lanthanum zirconium oxide glass (La₀.₆Zr₀.₄O₁.₇) | r2SCAN+rVV10 (remark: a learned potential made the glass) | dens.: 6.001 g/cm³ | modulus of elasticity: 105 GPa | average coordination number of the cations: 6.60 | mean bond length ⟨d⟩: 2.346 Å | formation energy relative to the pure elements: -3.72 eV per atom
Se-Ge-Te glass (33 at.% Ge and 20 at.% Te, balance Se) | r2SCAN+rVV10 (remark: a learned potential made the glass) | dens.: 4.578 g/cm³ | modulus of elasticity: 17.9 GPa | average coordination number Z: 2.67 | mean bond length ⟨d⟩: 2.461 Å | formation energy relative to the pure elements: -0.126 eV per atom